Q: What does r²SCAN give for Zr2Cd (I4/mmm) (remark: metallic, and in good metals electrons carry most of the heat)?
A: The electron thermal conductivity k_e at 300 K (WF law) is 19 W/(m K), the K/μ is 2.56, the longitudinal wave velocity is 4.21 km s⁻¹, the speed of sound (transverse waves) is 2.13 km s⁻¹, the Debye velocity is 2.39 km s⁻¹, the T_Debye is 253 K and the minimum lattice thermal conductivity is 0.60 W/(m K).